Simulation summary

amorphous HfO2–TeO2 (70 mol% HfO2, 30 mol% TeO2) by r²SCAN+rVV10 (remark: a learned potential made the glass; this method failed its lab check; its conductivities tend to be low) → κ_AF(300 K) 0.699 W/mK, thermal diffusivity κ/(ρc) at 300 K 0.300 mm²/s
amorphous Sn65Zn35 oxide by r²SCAN+rVV10 (remark: a learned potential made the glass; this method failed its lab check; its conductivities tend to be low) → κ_AF(300 K) 0.818 W/mK, thermal diffusivity κ/(ρc) at 300 K 0.319 mm²/s
amorphous Ge39P12Se27S22 (at.%) by r²SCAN+rVV10 (remark: a learned potential made the glass; this method failed its lab check; its conductivities tend to be low) → κ_AF(300 K) 0.206 W/mK, thermal diffusivity κ/(ρc) at 300 K 0.138 mm²/s
amorphous SiO2–CaO (56 mol% SiO2, 44 mol% CaO) by r²SCAN+rVV10 (remark: a learned potential made the glass; this method failed its lab check; its conductivities tend to be low) → κ_AF(300 K) 0.777 W/mK, thermal diffusivity κ/(ρc) at 300 K 0.396 mm²/s
amorphous Al2O3–SiO2–B2O3 (41.1 mol% Al2O3, 45 mol% SiO2, 14 mol% B2O3) by r²SCAN+rVV10 (remark: a learned potential made the glass; this method failed its lab check; its conductivities tend to be low) → κ_AF(300 K) 0.980 W/mK, thermal diffusivity κ/(ρc) at 300 K 0.483 mm²/s
amorphous Nb2O5–Ga2O3–TiO2 (72.9 mol% Nb2O5, 14 mol% Ga2O3, 13.1 mol% TiO2) by r²SCAN+rVV10 (remark: a learned potential made the glass; the cells have voids; this method failed its lab check; its conductivities tend to be low) → κ_AF(300 K) 0.773 W/mK, thermal diffusivity κ/(ρc) at 300 K 0.361 mm²/s
amorphous Ga2O3–MgO (55 mol% Ga2O3, 45 mol% MgO) by r²SCAN+rVV10 (remark: a learned potential made the glass; this method failed its lab check; its conductivities tend to be low) → κ_AF(300 K) 0.992 W/mK, thermal diffusivity κ/(ρc) at 300 K 0.381 mm²/s
amorphous SiO2–ZrO2–La2O3–P2O5 (60.9 mol% SiO2, 24.1 mol% ZrO2, 8 mol% La2O3, 6.9 mol% P2O5) by r²SCAN+rVV10 (remark: a learned potential made the glass; this method failed its lab check; its conductivities tend to be low) → κ_AF(300 K) 0.654 W/mK, thermal diffusivity κ/(ρc) at 300 K 0.341 mm²/s